Calculated properties

ZrMoO4 (space group P21/c, monoclinic) was studied in DFT-r2SCAN, where its E_form equals -2.89 eV/atom.
TiP-type HfAs (spin-paired calculation) was studied in r2SCAN+rVV10, where its E_form equals -1.17 eV/atom.
Within DFT-HSE06, K8SrCdW4ReO20(AsO4) (space group P1) is found to have an E_form of -2.08 eV/atom.
Within r2SCAN+rVV10, Y3GeTaCl5 (space group Pm) is found to have an E_form of -2.00 eV/atom.
Within DFT-r2SCAN, YZn2MoO6 (space group P1, triclinic) is found to have an E_form of -2.28 eV/atom.
Within r2SCAN+rVV10, BiHg3SeS3Br (space group P63mc, hexagonal) is found to have an E_form of -0.34 eV/atom.
LiNi4O8 (space group F-43m, cubic) was studied in DFT-r2SCAN, where its E_form equals -1.12 eV/atom.
Within DFT-r2SCAN, LaMnFeCrN4 (space group Pmm2) is found to have an E_form of -0.75 eV/atom.